Crystal & Symmetry & Case & Theory & Calculated electronic band gap [eV] \\
\hline
SbP3 & R3 & - & HSE06 & 1.4 \\
SnHfS₂Te₂ & Imma & under biaxial strain of -2.4% in the (001) plane & rev-vdW-DF2 & 0.0 \\
In₃Au₃Ag₃Cu & P3m1 & - & v2-sregTM & 0.0 \\
Rh₃Mn₂In & P4/mmm & ε_[001] = +1.6%, uniaxial & BLYP & 0.0 \\
CrRh2 & I4/mmm & - & HSE06 & 0.0 \\
Ba₄GeTeIBr & Imma & Imma atomic arrangement with 100% mixed pairs & vdW-DF2 & 0.0 \\
WNiAs₂ & P6₃/mmc & - & PBEsol+DMFT & 0.0 \\
VZr₅C₆ & C2/m & under biaxial strain of -1.5% in the (001) plane & PBEsol & 0.0 \\